DFT results

compound	space group	system	theory	remark	highest Γ-point phonon frequency [1/cm]
orthorhombic V₅Pd	Cmmm, No. 65	constrained to the Nb₅Pd lattice	r²SCAN	doubtful; without LO-TO splitting	178
orthorhombic PdPtSi₂	Pmc2₁, No. 26	-	PBEsol	without LO-TO splitting	395
hexagonal NbIrP	P6̄2m, No. 189	-	PET-MAD-S 1.6 (machine-learned potential)	without LO-TO splitting	442
tetragonal Bi₂O₂Se	I4/mmm, No. 139	+3% [001]/[110] shear strain	PBEsol	without LO-TO splitting	432
orthorhombic Hf₃VN₄	Pmmm, No. 47	-	MACE-MPA-0 (machine-learned potential)	without LO-TO splitting	513
orthorhombic NaBiHf₂O₆	Imm2, No. 44	uniaxial [001] strain of +2%, laterally clamped	MACE-MPA-0 (machine-learned potential)	without LO-TO splitting	744
rhombohedral Nb₂Os₃Sn₂	R3m, No. 160	-	MACE-MPA-0 (machine-learned potential)	without LO-TO splitting	193
monoclinic InGa₃P₂Sb₂	Pm, No. 6	-	HSEsol	without LO-TO splitting	347
RhHf	Pm-3m	-	SOGGA11	without LO-TO splitting	113
monoclinic Ca₂Cu₄SeO₃	Cm, No. 8	-	r²SCAN	without LO-TO splitting	438
Nb10CoRh	C2/m	-1.5% biaxial strain in the (100) plane	r²SCAN	without LO-TO splitting	254
Sc2O2Se	P-3m1	-2% uniaxial strain along [0001]	r²SCAN	without LO-TO splitting	520
Cu3Au-type TiPt₃	-	constrained to the HfPt₃ lattice	HSE06	without LO-TO splitting	146
Ag8Al	I4/mmm	+3% biaxial strain in the (110) plane	PBEsol	without LO-TO splitting	206
rhombohedral Cd₆PbTe₇	R3m, No. 160	-	PBEsol	without LO-TO splitting	157
BaCaCu2Si2	P-3m1	-	PBEsol	without LO-TO splitting	307